With HSE06+D3, we obtain for a nanosheet of monoclinic InClBr$_{2}$ (C2) (1 layer) an E$_{vac}$ − E$_{CBM}$ of 3.84 eV.

Calculations on the (001) facet of monoclinic AgSbS$_{2}$ (silver antimony sulfide) (P2/c) (10.8 Å film) with mTASK yield an E$_{vac}$ − E$_{CBM}$ of 3.16 eV.